Simulation summary

## A15 BiNb₃
DFT-LDA results
cell volume per atom: 18.6 A^3/atom

## Mo₂Nb₃Ru (No. 123), in the V₃Mo₂Ru lattice
PBEsol+DMFT results
largest long-lived d-shell local moment in the paramagnetic state: 0.070 μB
largest equal-time local magnetic moment of any d shell: 1.705 μB
mass enhancement m*/m: 1.091